Simulation summary

splitting of adsorbed BH<sub>2</sub>N(C(CH<sub>3</sub>)(NCH<sub>3</sub>))(CH<sub>3</sub>) into surface-bound BH<sub>2</sub> and N,N'-dimethylacetamidinate fragments on the (0001) face of cobalt, Me-amd: N,N'-dimethylacetamidinate
functional: rev-vdW-DF2
transition-state B–N bond length for the bond being broken: 2.32 Å
TS imaginary mode frequency with a frozen slab (absolute value): 181 cm⁻¹
Bader charge on the adsorbate in the transition state (net): -0.60 e
ZPE difference between transition state and initial state: -0.09 eV